First-principles data

Compound & Symmetry & Method & Remark & Result \\
\hline
L12 Pd3La & Pm-3m & r²SCAN & - & formation energy from the elements -0.8 eV per atom \\
Ga2AlAsSe3 & P1 & r²SCAN & - & bulk modulus 47 GPa \\
BiGeTe3 & P-31m & r2SCAN+rVV10 & - & volume 34 Å³/atom \\
Th3Ni4Si4 & Immm & r²SCAN & - & crystal density 8.90 g/cm3; formation energy ΔEcp relative to the most competing phases -14 meV atom⁻¹; cohesive energy (E_coh) 5.87 eV per atom; N(EF) 0.60 per eV per atom \\
(101)-oriented RhCaGe3 surface & I4mm & r²SCAN & - & surface energy per unit area 1.0 J m-2 \\
BaTeS3 & Pnma & r²SCAN & - & shear modulus G 15 GPa; E-modulus 37 GPa \\
AlSbO4 & C2/m & r²SCAN & - & bulk modulus 183 GPa \\
(201)-oriented PdCoV6 surface & Pm-3 & r²SCAN & - & workfunction 4.1 eV \\
Sc4Co3Ru & Im-3m & r²SCAN & - & volume 16 Å³/atom \\
(201)-oriented Hf5ScN4 surface & C2/m & LDA & - & surface energy per unit area 2.5 J m-2 \\
ordered Mg0.2Zn0.8Te & P3m1 & r2SCAN+rVV10 & - & hydrogenic donor binding energy 21.1 meV; effective Bohr radius of a hydrogenic donor 35.9 Å; ε_static (point-charge screening) 9.5 \\
Ca48Ge7BO64 & Fm-3m & r²SCAN & the magnetic order is undecided & net magnetic moment μ 0.0 μB per atom \\